First-principles data

h-BN-like AlN with 8.33% B substitution on the cation sublattice, layers constrained to be planar, +3% biaxial strain relative to the wurtzite phase's (0001) plane, one Al₄₄B₄N₄₈ SQS cell
functional: HSE06 on r2SCAN+rVV10 geometries
remark: not checked against measurements
relative energy (wurtzite film = 0): 232.5 meV per formula unit

h-BN-like Al₀.₇₅Sc₀.₂₅N with 8.33% La substitution on the cation sublattice, layers constrained to be planar, -1% biaxial strain relative to the wurtzite phase's (0001) plane, one Al₃₂Sc₁₂La₄N₄₈ SQS cell
functional: r2SCAN+rVV10
remark: not checked against measurements
relative energy (wurtzite film = 0): 408.5 meV per formula unit

h-BN-like AlN with 16.7% B substitution on the cation sublattice, layers constrained to be planar, -2% biaxial strain relative to the wurtzite phase's (0001) plane, one Al₄₀B₈N₄₈ SQS cell
functional: HSE06 on r2SCAN+rVV10 geometries
remark: not checked against measurements
relative energy (wurtzite film = 0): 433.5 meV per formula unit

layered hexagonal (held flat) AlN with B on 4.17% of the cation sites, clamped to the wurtzite phase's (0001) plane at +1% biaxial strain, one quasi-random Al46B2N48 cell
functional: r2SCAN+rVV10
remark: not checked against measurements
relative energy (wurtzite film = 0): 358.2 meV per formula unit

layered hexagonal (held flat) Al0.75Sc0.25N with Y on 16.7% of the cation sites, clamped to the wurtzite phase's (0001) plane at +2% biaxial strain, one quasi-random Al28Sc12Y8N48 cell
functional: r2SCAN+rVV10
remark: not checked against measurements
relative energy (wurtzite film = 0): 139.7 meV per formula unit

layered hexagonal (held flat) Al0.67Sc0.33N with La on 8.33% of the cation sites, clamped to the wurtzite phase's (0001) plane at -1% biaxial strain, one quasi-random Al28Sc16La4N48 cell
functional: DFT (r2SCAN)
remark: not checked against measurements
relative energy (wurtzite film = 0): 373.8 meV per formula unit

h-BN-like GaN with 41.7% Sc substitution on the cation sublattice, layers constrained to be planar, +3% biaxial strain relative to the wurtzite phase's (0001) plane, one Ga₂₈Sc₂₀N₄₈ SQS cell
functional: r2SCAN+rVV10
remark: not checked against measurements
relative energy (wurtzite film = 0): 117.2 meV per formula unit

ZnO, layered hexagonal structure, planar layers (constrained), film constrained in plane to the (0001) net of the wurtzite phase, equibiaxial strain +3%
functional: DFT (PBEsol)
remark: not checked against measurements
relative energy (wurtzite film = 0): 117.4 meV per formula unit

layered hexagonal (held flat) GaN with Lu on 8.33% of the cation sites, clamped to the wurtzite phase's (0001) plane at -2% biaxial strain, one quasi-random Ga44Lu4N48 cell
functional: DFT (r2SCAN)
remark: not checked against measurements
relative energy (wurtzite film = 0): 590.7 meV per formula unit

h-BN-like AlN with 16.7% Y substitution on the cation sublattice, layers constrained to be planar, +3% biaxial strain relative to the wurtzite phase's (0001) plane, one Al₄₀Y₈N₄₈ SQS cell
functional: HSE06 on r2SCAN+rVV10 geometries
remark: not checked against measurements
relative energy (wurtzite film = 0): 216.9 meV per formula unit

h-BN-like GaN with 50% Sc substitution on the cation sublattice, layers constrained to be planar, +3% biaxial strain relative to the wurtzite phase's (0001) plane, one Ga₂₄Sc₂₄N₄₈ SQS cell
functional: DFT (LDA)
remark: not checked against measurements
relative energy (wurtzite film = 0): 41.8 meV per formula unit

h-BN-like AlN with 33.3% Sc substitution on the cation sublattice, layers constrained to be planar, +3% biaxial strain relative to the wurtzite phase's (0001) plane, one Al₃₂Sc₁₆N₄₈ SQS cell
functional: DFT (PBEsol)
remark: not checked against measurements
relative energy (wurtzite film = 0): 34.1 meV per formula unit

h-BN-like AlN with 16.7% Gd substitution on the cation sublattice, layers constrained to be planar, 0% biaxial strain relative to the wurtzite phase's (0001) plane, one Al₄₀Gd₈N₄₈ SQS cell
functional: DFT (PBEsol)
remark: not checked against measurements
relative energy (wurtzite film = 0): 387.2 meV per formula unit

layered hexagonal (held flat) Al0.67Sc0.33N with Ga on 16.7% of the cation sites, clamped to the wurtzite phase's (0001) plane at -2% biaxial strain, one quasi-random Al24Sc16Ga8N48 cell
functional: DFT (r2SCAN)
remark: not checked against measurements
relative energy (wurtzite film = 0): 418.1 meV per formula unit

h-BN-like AlN with 16.7% In substitution on the cation sublattice, layers constrained to be planar, -2% biaxial strain relative to the wurtzite phase's (0001) plane, one Al₄₀In₈N₄₈ SQS cell
functional: DFT (LDA)
remark: not checked against measurements
relative energy (wurtzite film = 0): 652.5 meV per formula unit

h-BN-like AlN with 33.3% Lu substitution on the cation sublattice, layers constrained to be planar, -1% biaxial strain relative to the wurtzite phase's (0001) plane, one Al₃₂Lu₁₆N₄₈ SQS cell
functional: DFT (r2SCAN)
remark: not checked against measurements
relative energy (wurtzite film = 0): 389.5 meV per formula unit

layered hexagonal (held flat) ZnO with Mg on 16.7% of the cation sites, clamped to the wurtzite phase's (0001) plane at -3% biaxial strain, one quasi-random Zn40Mg8O48 cell
functional: DFT (PBEsol)
remark: not checked against measurements
relative energy (wurtzite film = 0): 345.1 meV per formula unit

h-BN-like Al₀.₇₅Sc₀.₂₅N with 8.33% B substitution on the cation sublattice, layers constrained to be planar, -3% biaxial strain relative to the wurtzite phase's (0001) plane, one Al₃₂Sc₁₂B₄N₄₈ SQS cell
functional: DFT (r2SCAN)
remark: not checked against measurements
relative energy (wurtzite film = 0): 347.6 meV per formula unit

h-BN-like GaN with 16.7% B substitution on the cation sublattice, layers constrained to be planar, -3% biaxial strain relative to the wurtzite phase's (0001) plane, one Ga₄₀B₈N₄₈ SQS cell
functional: r2SCAN+rVV10
remark: not checked against measurements
relative energy (wurtzite film = 0): 462.8 meV per formula unit

layered hexagonal (held flat) AlN with In on 33.3% of the cation sites, clamped to the wurtzite phase's (0001) plane at -1% biaxial strain, one quasi-random Al32In16N48 cell
functional: DFT (LDA)
remark: not checked against measurements
relative energy (wurtzite film = 0): 584.1 meV per formula unit

h-BN-like AlN with 8.33% Gd substitution on the cation sublattice, layers constrained to be planar, +3% biaxial strain relative to the wurtzite phase's (0001) plane, one Al₄₄Gd₄N₄₈ SQS cell
functional: HSE06 on r2SCAN+rVV10 geometries
remark: not checked against measurements
relative energy (wurtzite film = 0): 225.2 meV per formula unit

h-BN-like GaN with 8.33% Y substitution on the cation sublattice, layers constrained to be planar, -1% biaxial strain relative to the wurtzite phase's (0001) plane, one Ga₄₄Y₄N₄₈ SQS cell
functional: r2SCAN+rVV10
remark: not checked against measurements
relative energy (wurtzite film = 0): 554.8 meV per formula unit

h-BN-like AlN with 8.33% La substitution on the cation sublattice, layers constrained to be planar, 0% biaxial strain relative to the wurtzite phase's (0001) plane, one Al₄₄La₄N₄₈ SQS cell
functional: DFT (PBEsol)
remark: not checked against measurements
relative energy (wurtzite film = 0): 408.4 meV per formula unit

layered hexagonal (held flat) AlN, clamped to the wurtzite phase's (0001) plane at -1% biaxial strain
functional: DFT (r2SCAN)
remark: not checked against measurements
relative energy (wurtzite film = 0): 522.8 meV per formula unit